PBEsol predicts that diffusion of the interstitial C along the Σ5 (310)[001] symmetric tilt grain boundary in CsCl-type NiAl (remark: not checked against measurements) has an Em along [001] of 0.55 eV, an Em along [1-30] of 1.84 eV, a migration barrier along the easiest direction, referenced to bulk of 0.13 eV and a migration barrier in the easiest direction minus the bulk's, plus the segregation energy of -1.82 eV.
PBEsol predicts that diffusion of the O vacancy along the (-111) twin boundary in monoclinic HfO2 (q = +2) (remark: not checked against measurements; no finite-size charge correction; the two grains differ in potential) has an Em along [101] of 0.83 eV, an in-plane migration barrier perpendicular to [101] of 1.07 eV and a migration barrier along the easiest direction, referenced to bulk of 0.06 eV.
RPBE predicts that diffusion of the interstitial H in bulk MnP-type NiSi (remark: not checked against measurements) has a migration energy of 0.26 eV.
r2SCAN predicts that Ta vacancy in TaSi2 (P6222) (remark: this method missed its lab check on diffusion in compounds; a lower path may exist) has an in-plane migration energy Em (⊥ c) of 5.51 eV, an activation energy for diffusion in the basal plane (formation + migration), stoichiometric crystal at 300 °C of 7.51 eV, a migration barrier along c of 5.51 eV and an activation energy for diffusion along c (formation + migration), stoichiometric crystal at 300 °C of 7.51 eV.
HSE06 on r2SCAN geometries predicts that Ni diffusing by the vacancy mechanism in TiN (titanium nitride) (Fm-3m) (occupying the N lattice site, associated with a missing N atom) (remark: not checked against measurements; a hybrid on so coarse a k-mesh is unreliable in a metal; activation energies built on it missed their lab check) has an Em (3D) of 2.63 eV.
r2SCAN predicts that diffusion of the Ru vacancy along the Σ5 (310)[001] symmetric tilt grain boundary in CsCl-type RuAl (remark: not checked against measurements) has an Em along [001] of 1.03 eV, an Em along [1-30] of 3.45 eV, a migration barrier along the easiest direction, referenced to bulk of -1.08 eV and a migration barrier in the easiest direction minus the bulk's, plus the segregation energy of -1.98 eV.
r2SCAN gives Co migration by the interstitial mechanism in Hf (P63/mmc) (remark: not checked against measurements; a lower path may be missing; activation energies built on it missed their lab check) an Em along [001] of 0.17 eV and an upper bound on the migration barrier for three-dimensional diffusion of 0.38 eV.
HSE06 predicts that interstitial P (P_i) diffusion in MgO (magnesium oxide) (Fm-3m) (path: the lowest for long-range travel, charge +3) (remark: not checked against measurements) has a migration barrier of 1.88 eV.
r2SCAN gives complex of one Al atom on an Ti site and one Ti vacancy in TiAl2 (Cmmm) (with b the longer of the a and b axes) (remark: this method missed its lab check on diffusion in compounds; may not be converged with the cell's size; uses lower magnetic states in which it wasn't relaxed) a migration energy Em (∥ b) of 2.53 eV, an activation energy for diffusion along b (formation + migration), stoichiometric crystal at 300 °C of 4.97 eV and a migration barrier along the b axis relative to the lowest metastable state on the path of 2.44 eV.
r2SCAN gives interstitial Al in LuAl3 (Pm-3m) (remark: this method missed its lab check on diffusion in compounds) a migration barrier of 0.13 eV and a sum of defect formation energy and migration barrier, stoichiometric crystal at 300 °C of 2.15 eV.